Relaxed structures from a DFT study of Fe on B's site at the B core of the 30° Shockley partial in BAs (F-43m)

They can include metastable forms and reference structures, such as a clean host or a free molecule. Learned potentials proposed many of the starting structures, and made any amorphous part.

The defect in the dipole's cell (As288B287Fe, charge -1, net moment 2 μB), relaxed in r2SCAN:
576
Lattice="18.0959 -16.6167 0.8433 17.1672 16.6167 -0.6945 0 0 13.5337" pbc="T T T"
As 10.553 7.943 -0.266
B 12.529 8.629 -0.171
B 24.26 8.647 -0.206
As 12.543 10.711 -0.157
B 14.58 3.103 -0.053
As 14.529 5.174 -0.112
As 20.403 5.179 -0.084
B 16.485 5.865 -0.088
B 22.341 5.879 -0.127
As 16.466 7.937 -0.105
As 22.321 7.941 -0.141
B 18.421 8.626 -0.099
As 18.426 10.698 -0.079
B 14.518 11.397 -0.092
B 20.378 11.387 -0.096
As 18.517 2.413 -0.009
B 20.452 3.11 -0.032
As 14.562 13.474 -0.031
As 20.405 13.459 -0.044
B 16.536 14.167 0.001
As 10.889 -0.38 0.145
As 16.675 -0.351 0.095
B 12.794 0.33 0.083
B 18.605 0.342 0.081
B 22.673 -2.407 0.241
B 10.935 -2.463 0.253
As 24.708 -5.866 0.384
B 9.053 -5.286 0.403
As 9.044 -3.261 0.395
As 26.692 -3.044 0.426
As 7.092 -5.926 0.502
B 26.678 -5.148 0.472
B 5.18 -2.467 0.608
B 28.736 -2.452 0.683
As 5.24 -0.368 0.746
As 28.86 -0.407 0.8
B 3.345 0.348 0.82
As 34.744 -0.355 0.973
B 32.818 0.353 1.002
As 3.546 2.431 1.002
B 5.553 3.105 1.082
As 5.594 5.183 1.156
B 29.136 3.249 1.264
As 29.16 5.275 1.307
B 7.581 5.849 1.319
As 27.216 2.602 1.434
B 9.565 8.653 1.392
As 9.646 2.359 1.497
As 11.565 5.164 1.496
B 25.257 5.915 1.451
As 13.517 7.939 1.537
As 25.243 7.964 1.456
B 11.607 3.086 1.565
B 23.372 3.125 1.602
As 17.474 5.174 1.614
As 23.328 5.194 1.553
B 13.53 5.862 1.559
B 19.42 5.866 1.606
As 19.399 7.934 1.589
B 15.482 8.629 1.581
B 21.344 8.625 1.561
As 15.492 10.705 1.601
As 21.343 10.687 1.577
B 17.455 11.393 1.621
As 15.581 2.41 1.665
As 21.446 2.42 1.661
B 17.525 3.104 1.667
As 17.494 13.468 1.678
B 19.452 14.163 1.673
As 15.782 -14.171 1.842
B 17.744 -13.474 1.838
As 8.076 -0.559 1.845
As 13.758 -0.359 1.802
As 19.613 -0.348 1.775
B 9.889 0.31 1.813
B 15.687 0.34 1.773
B 21.549 0.348 1.753
As 17.795 -11.402 1.902
B 13.929 -10.669 1.948
B 19.758 -10.714 1.922
As 19.778 -8.639 1.949
B 15.873 -7.932 1.943
As 15.857 -5.868 1.934
B 17.803 -5.18 1.925
As 11.913 -3.137 1.946
As 17.759 -3.111 1.878
B 13.841 -2.431 1.886
B 19.705 -2.42 1.879
As 25.513 -0.315 1.888
As 13.93 -8.616 1.972
B 21.743 -7.955 1.994
As 21.738 -5.877 1.979
B 11.948 -5.205 1.988
B 23.7 -5.183 2.043
As 23.675 -3.103 1.977
B 25.637 -2.384 2.05
As 25.693 -8.669 2.141
B 10.027 -7.975 2.075
As 10.018 -5.928 2.082
B 8.067 -2.561 2.093
As 27.671 -5.865 2.211
B 6.118 -5.245 2.217
As 6.128 -3.193 2.255
B 29.655 -5.201 2.367
As 29.69 -3.119 2.419
B 6.333 0.316 2.44
B 31.678 -2.439 2.507
As 2.374 -0.359 2.493
B 0.454 0.349 2.535
Fe 27.639 0.547 2.469
As 31.781 -0.344 2.659
B 29.852 0.382 2.699
As 6.553 2.382 2.771
As 30.047 2.487 2.91
B 28.171 5.929 3.032
B 8.578 3.026 3.091
B 26.219 3.271 3.14
As 8.578 5.133 3.057
As 26.21 5.285 3.144
As 10.553 7.944 3.118
B 10.555 5.848 3.152
As 22.324 7.939 3.24
B 12.527 8.632 3.213
B 24.267 8.635 3.175
As 12.54 10.718 3.229
As 12.625 2.397 3.306
As 24.338 2.449 3.301
B 14.578 3.1 3.331
B 20.457 3.108 3.348
As 14.528 5.172 3.271
As 20.407 5.177 3.297
B 16.484 5.864 3.295
B 22.347 5.876 3.254
As 16.466 7.936 3.277
B 18.421 8.626 3.283
As 18.428 10.699 3.301
B 14.514 11.402 3.291
B 20.382 11.389 3.285
As 20.414 13.462 3.335
As 18.521 2.413 3.371
As 14.553 13.481 3.354
B 16.528 14.169 3.382
As 18.697 -14.177 3.516
B 20.676 -13.48 3.544
As 10.83 -0.384 3.542
As 16.687 -0.351 3.473
As 22.48 -0.34 3.488
B 12.758 0.328 3.478
B 18.621 0.342 3.457
B 24.372 0.355 3.452
B 14.837 -13.46 3.563
As 14.874 -11.388 3.621
As 20.731 -11.408 3.614
B 16.828 -10.705 3.605
As 16.842 -8.633 3.631
B 18.797 -7.947 3.637
As 18.785 -5.875 3.627
B 14.872 -5.185 3.626
As 14.829 -3.118 3.581
As 20.698 -3.116 3.598
B 10.927 -2.455 3.639
B 16.767 -2.422 3.557
B 22.645 -2.413 3.623
B 22.709 -10.729 3.679
As 11.005 -8.644 3.745
As 22.731 -8.647 3.702
B 12.946 -7.943 3.678
As 12.932 -5.882 3.67
B 20.739 -5.188 3.651
B 24.705 -7.961 3.8
As 24.708 -5.867 3.769
B 9.039 -5.245 3.79
As 9.018 -3.188 3.785
As 26.682 -3.052 3.817
As 7.093 -5.927 3.883
B 26.683 -5.153 3.864
B 5.198 -2.468 3.988
B 28.71 -2.42 4.122
As 5.311 -0.379 4.109
B 3.389 0.341 4.18
As 34.715 -0.352 4.351
B 32.776 0.358 4.391
As 3.554 2.426 4.378
As 28.915 -0.358 4.462
B 27.119 0.54 4.481
B 5.558 3.102 4.456
As 5.597 5.182 4.535
B 29.117 3.199 4.655
As 29.136 5.245 4.698
B 7.583 5.848 4.702
As 27.186 2.541 4.789
B 9.566 8.653 4.778
As 9.627 2.352 4.881
B 11.599 3.079 4.95
As 11.562 5.159 4.88
As 23.321 5.199 4.944
B 13.529 5.858 4.941
B 25.249 5.928 4.864
As 13.518 7.937 4.919
As 25.239 7.973 4.858
B 21.344 8.623 4.942
As 15.583 2.41 5.046
B 17.526 3.103 5.048
B 23.359 3.13 4.991
As 17.475 5.174 4.996
B 19.421 5.865 4.987
As 19.398 7.933 4.971
B 15.483 8.627 4.962
As 15.495 10.703 4.98
As 21.341 10.685 4.959
B 17.458 11.393 5
B 19.457 14.164 5.049
As 25.426 -0.316 5.146
B 15.694 0.339 5.148
As 21.434 2.421 5.053
As 17.499 13.468 5.054
As 15.772 -14.169 5.232
B 17.738 -13.475 5.224
As 13.769 -0.359 5.173
As 19.59 -0.35 5.179
B 9.809 0.301 5.214
B 21.51 0.348 5.163
As 17.792 -11.402 5.287
B 13.913 -10.692 5.335
B 19.757 -10.713 5.306
As 19.777 -8.638 5.334
B 15.866 -7.942 5.328
As 15.851 -5.874 5.319
B 17.797 -5.185 5.31
As 11.916 -3.138 5.324
As 17.753 -3.115 5.264
B 13.844 -2.431 5.265
B 19.696 -2.422 5.266
As 13.919 -8.63 5.357
B 21.743 -7.953 5.378
As 21.737 -5.875 5.363
B 11.949 -5.205 5.368
B 23.7 -5.179 5.426
As 23.667 -3.099 5.361
B 25.629 -2.374 5.421
As 25.694 -8.67 5.525
B 10.026 -7.975 5.454
As 10.019 -5.929 5.453
B 8.05 -2.557 5.524
As 27.673 -5.865 5.6
B 6.115 -5.25 5.601
As 6.12 -3.199 5.645
B 29.657 -5.2 5.758
As 29.691 -3.116 5.832
As 8.052 -0.554 5.801
B 6.247 0.33 5.841
B 31.685 -2.435 5.902
As 2.394 -0.358 5.853
B 0.473 0.35 5.896
As 31.806 -0.341 6.091
B 29.88 0.407 6.201
As 6.534 2.389 6.159
As 30.035 2.481 6.316
As 8.575 5.132 6.442
B 28.169 5.92 6.422
B 8.572 3.026 6.477
As 26.229 5.23 6.529
B 10.555 5.845 6.535
As 10.555 7.941 6.501
B 26.245 3.163 6.553
B 22.338 5.88 6.639
As 22.32 7.943 6.625
B 12.531 8.627 6.594
B 24.258 8.65 6.56
As 12.548 10.71 6.61
As 12.632 2.398 6.687
As 24.337 2.445 6.685
B 14.582 3.101 6.713
B 20.448 3.111 6.735
As 14.531 5.172 6.653
As 20.401 5.18 6.683
B 16.486 5.864 6.677
As 16.467 7.936 6.659
B 18.422 8.626 6.666
As 18.427 10.697 6.684
B 14.523 11.394 6.672
B 20.379 11.387 6.668
As 14.572 13.47 6.733
As 20.406 13.459 6.718
B 12.795 0.329 6.85
B 18.598 0.341 6.849
B 24.459 0.376 6.826
As 18.514 2.413 6.757
B 16.546 14.167 6.762
As 18.707 -14.177 6.894
B 20.683 -13.481 6.922
B 16.761 -2.423 6.943
As 10.89 -0.381 6.912
As 16.67 -0.352 6.863
As 22.529 -0.34 6.864
B 14.827 -13.463 6.954
As 14.872 -11.393 7.009
As 20.735 -11.408 6.994
B 16.826 -10.706 6.989
As 16.841 -8.635 7.015
B 18.796 -7.947 7.021
As 18.785 -5.875 7.01
B 14.867 -5.187 7.01
B 20.74 -5.186 7.035
As 14.824 -3.119 6.966
As 20.698 -3.112 6.982
B 10.936 -2.463 7.02
B 22.649 -2.413 7.01
B 22.712 -10.73 7.06
As 10.998 -8.644 7.13
As 22.733 -8.646 7.085
B 12.942 -7.948 7.063
As 12.927 -5.884 7.054
B 24.707 -7.958 7.183
As 24.708 -5.861 7.153
B 9.052 -5.285 7.17
B 26.682 -5.14 7.245
As 9.043 -3.26 7.162
As 26.684 -3.029 7.205
As 7.09 -5.923 7.267
B 5.181 -2.466 7.371
B 28.707 -2.378 7.523
As 5.242 -0.367 7.505
B 3.348 0.349 7.577
As 34.772 -0.355 7.722
B 32.863 0.355 7.763
As 3.548 2.431 7.766
B 5.555 3.105 7.847
As 28.851 -0.291 7.896
As 5.596 5.184 7.922
B 29.113 3.194 8.062
As 29.138 5.242 8.089
B 7.582 5.849 8.086
B 25.246 5.933 8.226
As 25.237 7.977 8.226
B 9.568 8.653 8.157
As 9.646 2.358 8.263
As 27.178 2.536 8.266
B 11.608 3.085 8.332
As 11.566 5.162 8.262
As 23.32 5.202 8.323
B 13.533 5.858 8.323
As 13.521 7.933 8.301
B 15.485 8.625 8.345
B 21.343 8.626 8.328
As 21.342 10.689 8.343
As 15.581 2.41 8.433
As 21.434 2.423 8.433
B 17.525 3.104 8.435
B 23.356 3.134 8.377
As 17.473 5.174 8.382
B 19.419 5.866 8.373
As 19.398 7.935 8.356
As 15.499 10.7 8.364
B 17.46 11.392 8.385
As 17.503 13.466 8.441
B 19.459 14.163 8.436
B 15.688 0.34 8.543
B 21.523 0.35 8.533
As 15.795 -14.171 8.609
B 17.751 -13.472 8.603
As 17.754 -3.114 8.647
B 19.698 -2.421 8.65
As 8.074 -0.557 8.612
As 13.758 -0.359 8.57
As 19.598 -0.349 8.551
As 25.392 -0.296 8.569
B 9.888 0.31 8.579
As 17.798 -11.4 8.668
B 13.915 -10.692 8.721
B 19.761 -10.712 8.688
As 13.92 -8.63 8.741
As 19.779 -8.638 8.716
B 15.867 -7.941 8.711
As 15.852 -5.874 8.702
As 21.738 -5.874 8.746
B 17.798 -5.184 8.693
As 11.913 -3.137 8.713
As 23.667 -3.096 8.747
B 13.841 -2.43 8.653
B 10.025 -7.972 8.844
B 21.744 -7.952 8.761
As 10.017 -5.926 8.85
B 11.947 -5.204 8.755
B 23.701 -5.177 8.81
B 25.621 -2.362 8.808
As 25.696 -8.668 8.907
B 8.065 -2.56 8.859
B 27.167 0.579 8.943
As 27.679 -5.864 8.976
B 6.117 -5.242 8.983
As 6.127 -3.19 9.021
B 29.667 -5.202 9.13
As 29.711 -3.12 9.193
B 6.33 0.316 9.207
B 31.714 -2.443 9.274
As 2.391 -0.359 9.253
B 0.481 0.35 9.293
As 31.916 -0.356 9.433
B 30.042 0.351 9.493
As 6.552 2.382 9.538
As 30.087 2.456 9.682
As 8.578 5.132 9.823
B 28.17 5.931 9.803
B 8.577 3.025 9.858
B 26.213 3.296 9.919
As 26.208 5.303 9.907
B 10.555 5.846 9.917
As 10.555 7.942 9.883
B 24.263 8.646 9.942
As 14.528 5.172 10.039
B 22.343 5.879 10.025
As 16.466 7.936 10.045
As 22.322 7.943 10.009
B 12.533 8.622 9.973
As 12.551 10.701 9.986
As 12.625 2.397 10.073
As 18.52 2.414 10.142
As 24.333 2.462 10.07
B 14.578 3.1 10.099
B 20.455 3.11 10.121
As 20.405 5.179 10.067
B 16.484 5.864 10.063
B 18.422 8.627 10.051
As 18.429 10.699 10.07
B 14.524 11.391 10.056
B 20.382 11.39 10.053
As 14.575 13.467 10.117
As 20.414 13.463 10.104
B 16.546 14.166 10.148
As 16.687 -0.35 10.247
B 12.757 0.328 10.247
B 18.621 0.343 10.234
B 24.377 0.37 10.213
As 18.708 -14.176 10.28
B 14.853 -13.461 10.329
B 20.681 -13.478 10.309
As 14.829 -3.117 10.349
B 16.766 -2.422 10.326
As 10.828 -0.383 10.31
As 22.489 -0.336 10.259
As 14.883 -11.391 10.389
As 20.735 -11.405 10.38
B 16.833 -10.703 10.371
B 22.712 -10.727 10.445
As 16.844 -8.633 10.398
B 12.946 -7.942 10.445
B 18.799 -7.945 10.404
As 12.932 -5.882 10.436
As 18.786 -5.873 10.394
B 14.871 -5.185 10.393
B 20.741 -5.185 10.418
As 20.699 -3.113 10.367
B 10.926 -2.453 10.406
B 22.647 -2.408 10.395
As 11.005 -8.641 10.512
As 22.734 -8.643 10.468
As 24.715 -5.86 10.534
B 24.708 -7.957 10.565
B 9.037 -5.24 10.557
B 26.692 -5.144 10.621
As 9.017 -3.185 10.552
As 26.707 -3.037 10.574
As 7.09 -5.919 10.65
B 5.198 -2.468 10.757
B 27.251 0.568 10.772
B 28.747 -2.402 10.875
As 5.31 -0.379 10.88
B 3.388 0.341 10.952
As 34.774 -0.356 11.118
As 29.023 -0.323 11.121
As 3.554 2.426 11.146
B 32.871 0.352 11.152
B 5.557 3.102 11.223
As 5.598 5.182 11.302
B 29.145 3.197 11.405
As 27.225 2.523 11.49
As 29.151 5.245 11.459
B 7.583 5.847 11.468
B 9.566 8.652 11.54
As 9.626 2.352 11.648
As 11.561 5.16 11.647
B 25.248 5.942 11.622
As 25.237 7.982 11.619
B 11.598 3.079 11.717
As 23.325 5.202 11.712
B 13.529 5.858 11.709
As 13.518 7.936 11.687
As 19.397 7.934 11.74
B 15.483 8.626 11.731
B 21.343 8.624 11.712
As 21.34 10.686 11.729
As 25.562 -0.278 11.831
As 15.583 2.411 11.815
As 21.443 2.423 11.824
B 17.526 3.105 11.818
B 23.366 3.132 11.766
As 17.474 5.175 11.765
B 19.42 5.866 11.756
As 15.496 10.701 11.751
B 17.459 11.392 11.771
As 17.5 13.467 11.827
B 19.458 14.163 11.821
As 13.769 -0.358 11.941
B 15.693 0.341 11.917
B 21.542 0.35 11.941
As 15.797 -14.171 11.996
B 17.752 -13.471 11.99
As 17.757 -3.111 12.032
B 13.844 -2.43 12.033
B 19.702 -2.419 12.036
As 19.61 -0.347 11.953
B 9.806 0.301 11.983
As 17.8 -11.399 12.053
B 13.922 -10.687 12.098
B 19.762 -10.71 12.073
As 13.924 -8.626 12.123
As 19.782 -8.635 12.1
B 15.87 -7.938 12.094
B 21.747 -7.948 12.144
As 15.854 -5.871 12.086
As 21.744 -5.868 12.128
B 11.949 -5.202 12.134
B 17.801 -5.181 12.077
As 11.916 -3.136 12.09
As 23.691 -3.083 12.123
B 10.026 -7.969 12.218
As 10.019 -5.925 12.218
B 23.711 -5.169 12.19
B 25.659 -2.352 12.17
As 25.695 -8.67 12.29
B 8.048 -2.556 12.293
As 27.676 -5.866 12.359
B 6.114 -5.249 12.37
As 6.119 -3.199 12.415
B 29.668 -5.221 12.503
As 29.716 -3.154 12.558
As 8.049 -0.554 12.576
As 2.396 -0.359 12.634
B 6.244 0.33 12.612
B 31.704 -2.445 12.654
B 0.477 0.348 12.68
As 31.871 -0.351 12.807
B 29.973 0.372 12.846
As 6.533 2.389 12.927
As 30.053 2.464 13.066
B 8.571 3.027 13.245
As 8.574 5.132 13.209
B 28.179 5.93 13.175
B 26.275 3.169 13.266
As 26.241 5.232 13.265
B 10.553 5.847 13.302
As 24.376 2.444 13.447
As 12.63 2.399 13.454
As 22.612 -0.334 13.633
B 24.596 0.385 13.593
As 18.708 -14.177 13.665
B 14.834 -13.463 13.711
B 20.683 -13.481 13.691
As 14.826 -3.117 13.732
As 20.713 -3.104 13.747
B 16.763 -2.421 13.709
As 14.879 -11.389 13.771
As 20.735 -11.408 13.762
B 16.831 -10.703 13.754
B 22.712 -10.731 13.828
As 16.845 -8.631 13.781
B 12.946 -7.942 13.827
B 18.8 -7.943 13.787
As 12.929 -5.88 13.819
As 18.791 -5.87 13.777
B 14.87 -5.184 13.777
B 20.748 -5.18 13.801
As 11.003 -8.638 13.89
As 22.732 -8.647 13.851
B 24.705 -7.961 13.948
